aqueous-phase reaction between HF and GeH(GeH<sub>3</sub>)(SiH<sub>3</sub>)<sub>2</sub> forming GeHF(GeH<sub>3</sub>)(SiH<sub>3</sub>) and SiH<sub>4</sub>, 1 M undissociated species in pure water, implicit solvent only by ωB97M-V/SMD//B3LYP-D4 (remark: checked against only a few measurements; the continuum hydrates HF too weakly) => G(products) − G(reactants) at 25 °C -29.2 kJ/mol, change in electronic energy on reaction -18.7 kJ/mol
first transition state for Ga–O bond cleavage in Ga(OH)<sub>2</sub>(H<sub>2</sub>O)-OGa(OH)<sub>2</sub>(H<sub>2</sub>O) (Ga<sub>2</sub>O<sub>3</sub> cluster model) by HBr in water, 3 further explicit waters, etchant at 1 mol/L, its parts already together, a path on which the metal first binds the new group; at this point: Ga-Br forms by B3LYP-D4/C-PCM => Ga–O distance to the leaving group 1.923 Å, magnitude of the imaginary vibrational frequency 32 cm^-1, forming Ga–Br bond distance 3.181 Å, bond angle between the attacking and departing groups 73 °